Simulation summary

Compound	Space group	Functional	Density ρ [g/cm3]	Energy above the convex hull of competing phases [meV atom⁻¹]	Cohesive energy [eV per atom]
AgNiAuO4	P2/m	r2SCAN	6.96	69	3.64